Computed values

According to r²SCAN+rVV10, a freestanding ZrO2 membrane with (001) faces and 6 cation layers, derived from the monoclinic P21/c polymorph (substitutional NH on O sites, 1 per side per 27 Å² cell) (remark: not checked against measurements) has an E_surf (mean of both faces, relative to the crystal and free NH3 and H2O at 0 K) of 2.5 J m-2, an E_form referenced to monoclinic P21/c bulk and free molecular NH3 and H2O at 0 K of 697.1 meV per cation and a reaction energy relative to the bare film per O replaced by NH, with NH3 consumed and H2O released (negative if favorable) of 1.124 eV. At the LDA on r²SCAN+rVV10 geometries level, a free-standing (001) film of 6 cation layers cut from non-polar orthorhombic (Pbcn) Hf0.5Zr0.5O2 (indexed on a 5.0 × 5.7 × 5.2 Å cell, Hf and Zr in alternate planes, with 1 H2O taken up on each face per 28 Å² cell) (remark: the same calculation in r2SCAN+rVV10 missed its lab check) shows an E_surf (mean of both faces, relative to the crystal and free H2O at 0 K) of 0.6 J m-2 and an integral adsorption energy per H2O, starting from the uncovered film (negative for exothermic uptake) of -2.088 eV. According to HSE06 on r²SCAN+rVV10 geometries, a freestanding HfO2 membrane with (010) faces and 7 cation layers, derived from the monoclinic P21/c polymorph (without adsorbed species) (remark: not checked against measurements) has an E_surf (mean of both faces) of 1.5 J m-2, a ΔE vs. bulk monoclinic (P21/c) of 344.2 meV per cation and an absolute electrostatic potential energy difference between the vacuum regions on either side of the slab of 0.00 eV.